First-principles data

* AgCo (P-6m2), under uniaxial strain of -2.4% in the [11-20] direction: EAM (force field) mean atomic volume 14.2 Å^3/atom
* HoOs<sub>2</sub>Pb<sub>2</sub> (I4/mmm): GGA-PBE electronic density of states near the Fermi level (within about 0.2 eV) 4.363 states/eV per atom, spin polarization P close to the Fermi level -80.49 %, maximum atom-resolved spin moment 3.462 Bohr magnetons
* Sn<sub>3</sub>Ti<sub>5</sub> (P6<sub>3</sub>/mcm), under biaxial strain of -2.4% in the (0001) plane: PW91 electronic density of states near the Fermi level (within about 0.4 eV) 0.963 states/eV per atom
* ordered Hf<sub>0.8</sub>Ti<sub>0.2</sub>Si (Immm): GGA-PBEsol electronic density of states near the Fermi level (within about 0.2 eV) 0.249 states/eV per atom
* MoNbSe<sub>8</sub>W<sub>2</sub> (Pmm2): GFN1-xTB (tight binding) electronic density of states near the Fermi level (within about 0.4 eV) 0.306 states/eV per atom
* BiF<sub>6</sub>Mn (Cmme): r²SCAN net magnetization 0.00 μB/atom
* Cu<sub>4</sub>Fe<sub>3</sub>MnO<sub>8</sub> (R-3m): r²SCAN maximum atom-resolved spin moment 4.120 Bohr magnetons
* ClPbSbSn (R3m), under biaxial strain of +1% in the (0001) plane: GGA-PBEsol calculated electronic band gap 0.00 eV
* Fe<sub>3</sub>Mo<sub>3</sub>Sn<sub>2</sub> (Amm2), +2.4% [001] uniaxial strain, lateral dimensions fixed: GGA-PBE net magnetization 0.91 μB/atom
* AsFe<sub>3</sub>Ni<sub>3</sub>P<sub>2</sub> (Pm): MACE-MPA-0 (machine-learned potential) bulk modulus B<sub>0</sub> 164 GPa
* AgF<sub>2</sub>Li (R-3m): GGA-PBEsol calculated minimum direct band gap 3.102 eV
* TlGaTe2 (I4/mcm), -3% uniaxial strain along [001]: GGA-PBEsol energy difference ΔE with respect to the unstrained lattice 5.212 meV atom⁻¹, uniaxial stress (+ tensile, − compressive) -1.854 GPa
* CuBiNb2O6 (Pmm2): MACE-MPA-0 (machine-learned potential) mean atomic volume 13.0 Å^3/atom
* CoPW (Pnma), pressure: 3 GPa: r²SCAN electronic density of states near the Fermi level (within about 0.4 eV) 0.548 states/eV per atom
* N<sub>3</sub>TiZr<sub>2</sub> (P-3m1): RPBE calculated electronic band gap 0.00 eV
* ordered Sn<sub>0.5</sub>Si<sub>0.5</sub>O<sub>2</sub> (Cmmm), +1.5% (010) biaxial strain, out-of-plane dimension fixed: GGA-PBEsol (remark: without LO-TO splitting) highest optical phonon frequency at Γ 794 cm⁻¹